Crystal, Symmetry, Case, Theory, Remark, Isotropic ¹⁸¹Ta hyperfine coupling a [MHz]
monoclinic hafnium oxide, -, "interstitial hydrogen atom adjacent to a substitutional tantalum impurity at the hafnium site, charge +1, spin 1/2, about C1 symmetry, nucleus: Ta with 7 O at 2.06 to 2.19 Å and 1 H at 2.35 Å, part of the defect and with the most spin", DD-PBE0 on HSE06 geometries, "transition-metal guests' couplings missed their lab check; this charge is never the stable one; much of the isotropic part may be the PAW potential's error; the PAW potential made test molecules' isotropic parts too large; the orbital term is left out, and may be large; the isotropic part lacks core polarization", -546
HfZrO4, Pc, "Ta on Hf's site next to interstitial H, polar orthorhombic phase, Hf and Zr in alternate (001) planes, charge +1, spin 1/2, about C1 symmetry, nucleus: Ta with 7 O at 2.01 to 2.31 Å, part of the defect and with the most spin", DD-PBE0 on HSE06 geometries, "transition-metal guests' couplings missed their lab check; this charge is never the stable one; much of the isotropic part may be the PAW potential's error; the PAW potential made test molecules' isotropic parts too large; the orbital term is left out, and may be large; the isotropic part lacks core polarization", -505
sapphire (alumina), -, "substitutional tantalum impurity at the aluminum site, charge 0, spin 1, about C3 symmetry, nucleus: Ta with 6 O at 2.04 to 2.12 Å, part of the defect and with the most spin", PBEsol on HSE06 geometries, "transition-metal guests' couplings missed their lab check; much of the isotropic part may be the PAW potential's error; the PAW potential made test molecules' isotropic parts too large; the orbital term is left out, and may be large; the isotropic part lacks core polarization", -327
monoclinic zirconia, -, "substitutional tantalum impurity at the zirconium site adjacent to a substitutional gallium impurity at the zirconium site, charge -1, spin 1/2, about C1 symmetry, nucleus: Ta with 7 O at 2.02 to 2.22 Å, part of the defect and with the most spin", DD-PBE0 on HSE06 geometries, "transition-metal guests' couplings missed their lab check; much of the isotropic part may be the PAW potential's error; the PAW potential made test molecules' isotropic parts too large; the orbital term is left out, and may be large; the isotropic part lacks core polarization", -466